First-principles data

zinc sulfide in P3m1, trigonal, under biaxial strain of +1.6% in the (0001) plane; DFT (PBEsol); static dielectric constant 9.2 [experiment: unstrained ZnS (phase not stated): static permittivity = 8.3 (300 K)]
K2PtS2 in Cmc21, at 3 GPa; DFT (PBEsol); static dielectric constant 8.2